Calculated properties

LaBi2Cu2O4S2 (space group I4/mmm) by r²SCAN+rVV10 → free-carrier plasma energy without interband screening 1.68 eV, smallest principal value of unscreened ħω_p 0.18 eV, energy of the lowest plasmon mode 0.89 eV, above-plasmon transparency window width 0.94 eV, opaque-surface solar absorptance α_sol 76 %, daylight transmittance of a 10 nm film 70 %